GaCo6Fe5 (Immm, No. 71); SevenNet-l3i5 (machine-learned potential) (remark: without LO-TO splitting); highest optical phonon frequency at Γ: 277 cm-1
InAu2 (I4/mmm, No. 139), point defect Ni_{Au}, 1 out of 18; r2SCAN+rVV10; density of states within about 0.4 eV of the Fermi energy: 0.330 states/eV per atom